{"formula": "Ir2NiPt", "sg": "No. 119", "case": "under biaxial strain of +0.75% in the (001) plane", "xc": "HSE", "remark": "without LO-TO splitting", "top zone-centre optical mode [cm-1]": 236}
{"formula": "Cl6NbRb", "sg": "No. 148", "case": "8 GPa", "xc": "GAM", "remark": "without LO-TO splitting", "top zone-centre optical mode [cm-1]": 383}
{"formula": "YSc3O8", "sg": "Cm", "case": "+1.6% biaxial strain in the (010) plane, other dimensions held", "xc": "r²SCAN", "remark": "without LO-TO splitting", "top zone-centre optical mode [cm-1]": 925}
{"formula": "La2Pt", "sg": "No. 140", "xc": "HSE", "remark": "without LO-TO splitting", "top zone-centre optical mode [cm-1]": 121}